AgGaGeO$_{4}$ (R3c, rhombohedral) by r2SCAN -> maximum thickness-extensional electromechanical coupling k_t² 6.4 %, d$_{33}$,max 8.3 pC/N, maximum longitudinal piezoelectric constant e$_{33}$ 0.55 C m⁻², maximum e$_{31}$,f 0.35 C m⁻², piezoelectric voltage coefficient g$_{33}$ along the direction of its maximum 164.4 mV m/N, (e$_{31}$,f²/ε)_max 2.9 GPa
NaC10NF14 (P-1) by r2SCAN -> E$_{form}$ -1.19 eV per atom
MnP-type nickel monosilicide by r2SCAN, quasi-harmonic to first order -> direction-averaged linear expansion coefficient α$_{L}$(300 K) computed with the r2SCAN functional 9.5 10⁻⁶/K, mean α$_{L}$ (r²SCAN, 300–1000 K) 10.6 10⁻⁶/K, average Grüneisen parameter at 300 K (r2SCAN) 1.63, α$_{V}$ B$_{T}$ (300 K, r²SCAN) 4.95 MPa/K; vs expt.: NiSi (Pnma): linear thermal expansion coefficient 12 10⁻⁶/K (approximate average for polycrystalline thin film)
ordered Mg$_{0.2}$Zn$_{0.8}$O (Cmc2$_{1}$, orthorhombic) by r2SCAN -> electronic part of the relative permittivity at the r²SCAN level 3.89